Formula	Symmetry	Theory	Result
KNaAgSb	P2<sub>1</sub>/m	r2SCAN+rVV10	electron effective mass for density of states calculations 0.45 m_e; N<sub>c</sub> at room temperature 7.6e+18 per cm³; ΔE to next CB 0.52 eV; hole effective mass m<sub>p</sub>* 1.3 m_e; effective hole mass for density of states calculations 2.4 m_e; effective density of states in the valence band at room temperature 9.5e+19 per cm³
ScHf<sub>3</sub>Si<sub>4</sub>	Pm	r²SCAN	elastic stiffness constant C<sub>11</sub> 298 GPa; elastic stiffness constant C<sub>12</sub> 76.3 GPa; elastic stiffness constant C<sub>13</sub> 81.2 GPa; elastic stiffness constant C<sub>22</sub> 234 GPa; elastic stiffness constant C<sub>23</sub> 119 GPa; elastic stiffness constant C<sub>33</sub> 222 GPa